DFT results

Q: What does r2SCAN meta-GGA give for Ba on top of H-terminated diamond (100)?
A: The interface energy is 0.46 J/m².